Calculations on AlScNiS4 [Cc, no. 9] with r2SCAN+rVV10 yield a ρ of 3.47 g/cm3 and an E_coh per atom of 4.90 eV atom⁻¹.
With r2SCAN meta-GGA, we obtain for diniobium carbide (Nb2C) [P-3m1, no. 164] (no spin) a cell volume per atom of 14 Å^3/atom.
In the lab, MnFe2O4 (spinel, Fd-3m) shows a Curie-Weiss temperature of 580 K (polycrystal, magnetic susceptibility). Calculations on manganese ferrite (MnFe2O4) [P3m1, no. 156] (transition: Néel) with HSE06 fit to orders yield a θ_CW (HSE06, fit to magnetic configurations) of -1536 K.
With r2SCAN meta-GGA, we obtain for TiFeGe [Pnma] a largest atomic magnetic moment of 2.49 μ_B, a spontaneous magnetization of 0.55 T, a magnitude of the spin polarization at the Fermi level of 44 % and an energy of the lowest non-ferromagnetic order relative to the ferromagnetic state of 44 meV per magnetic atom.
Calculations on Fe3MoSc2 [R-3m, no. 166] with r2SCAN meta-GGA yield a largest atomic magnetic moment of 2.39 μ_B, a spontaneous magnetization of 0.00 T, a magnitude of the spin polarization at the Fermi level of 0.00 % and an energy of the lowest non-ferromagnetic order relative to the ferromagnetic state of -91 meV per magnetic atom.
Calculations on MnCoBO5 [P21/c, no. 14] with r2SCAN+U yield a largest atomic magnetic moment of 2.53 μ_B, a spontaneous magnetization of 0.00 T and an energy of the lowest non-ferromagnetic order relative to the ferromagnetic state of -9 meV per magnetic atom.
With r2SCAN+rVV10, we obtain for CaBiO5P [P21/c, no. 14] a ρ of 5.14 g/cm3, an energy relative to competing phases of 31 meV atom⁻¹ and an E_coh per atom of 5.36 eV atom⁻¹.
With r2SCAN meta-GGA, we obtain for Mo16Ti4AlSe12S20 [P-43m, no. 215] a compression modulus of 86 GPa.
Calculations on ZrIn2BaSe6 [P-1, no. 2] with r2SCAN meta-GGA yield a ρ of 5.00 g/cm3, an energy relative to competing phases of 43 meV atom⁻¹ and an E_coh per atom of 4.09 eV atom⁻¹.
Calculations on Ga3Fe5O12 [Cm, no. 8] with r2SCAN+U yield a ρ of 5.18 g/cm3 and an energy relative to competing phases of 32 meV atom⁻¹.
Calculations on Sb2SiSe7 [P1, no. 1] with r2SCAN+rVV10 yield a cell volume per atom of 28 Å^3/atom.
With r2SCAN+rVV10, we obtain for AuSbO2 [P21/c, no. 14] a cell volume per atom of 15 Å^3/atom.
With r2SCAN meta-GGA, we obtain for NiMg4Ca2Se7 [R-3m, no. 166] a ρ of 4.37 g/cm3, an energy relative to competing phases of 67 meV atom⁻¹ and an E_coh per atom of 3.87 eV atom⁻¹.
Calculations on a (10-11)-oriented surface of BeCo2Ge [P-6m2, no. 187] with r2SCAN meta-GGA yield a surface energy of 1.0 J m⁻².
With DFT (PBEsol), we obtain for GaMn3Ti2 [P63/mmc, no. 194] a compression modulus of 207 GPa.
Calculations on AlCu3As2 [P3m1, no. 156] with r2SCAN+rVV10 yield a net magnetization of 0.0 μB per atom.
With r2SCAN meta-GGA, we obtain for BeMnCaP2 [P21/c, no. 14] a cell volume per atom of 18 Å^3/atom.
With r2SCAN+rVV10, we obtain for HgCu2SiTe4 [Pmn21, no. 31] (no spin) a cell volume per atom of 28 Å^3/atom.
With r2SCAN meta-GGA, we obtain for the (02-21) surface of Mg3Co2Ru [P-3m1] a work function Φ of 3.5 eV.
Calculations on Hf3AlN5 [C2/m, no. 12] with r2SCAN meta-GGA yield a ΔE_f of -1.8 eV atom⁻¹.
Calculations on Sc3YO6 [R3, no. 146] with r2SCAN meta-GGA yield a ΔE_f of -3.8 eV atom⁻¹.
Measurements on Al2O3 (α, R-3c) find a band gap of 8.7 eV (single crystal). Calculations on alumina (Al2O3) [C2/m, no. 12] with HSE06 hybrid DFT yield a calculated E_g (direct) of 5.55 eV.
With r2SCAN+rVV10, we obtain for SbB2O3F3 [P1, no. 1] a ΔE_f of -2.5 eV atom⁻¹.
With r2SCAN meta-GGA, we obtain for Pd3B2 [Pmn21, no. 31] a cell volume per atom of 12 Å^3/atom.